| Compound | Case | Theory | Remark | Quadrupole coupling C_Q of ⁶⁷Zn [MHz] | Field-gradient asymmetry η |
|---|---|---|---|---|---|
| a-InGaZnO4 at a low density of 5.24 g/cm³ | Zn atom (bonded to 3 O; to 4 O without the defect; 3.02 Å from the defect) at an O vacancy (charge 0; the missing O was bonded to 1 In, 1 Ga and 1 Zn; nearest metals Ga at 1.5 Å, In at 1.9 Å, Zn at 3.0 Å, Zn at 3.4 Å and Zn at 3.7 Å) | DFT-r2SCAN | such values missed their lab check; a learned potential made the glass | 48.0 | 0.54 |
| amorphous In-Ga-Zn oxide (In:Ga:Zn = 2:1:1) | Zn atom (neighbours O at 1.88, 1.89 and 1.90 Å; nearest metal Ga at 2.91 Å; 2.22 Å from the defect) at an O vacancy (charge +2; the missing O was bonded to 2 In and 2 Zn; nearest metals Zn at 2.2 Å, Zn at 2.4 Å, In at 2.5 Å, In at 2.7 Å and Ga at 2.9 Å) | LAK on r2SCAN geometries | such values missed their lab check; a learned potential made the glass; includes a lasting rearrangement of the glass | 61.5 | 0.10 |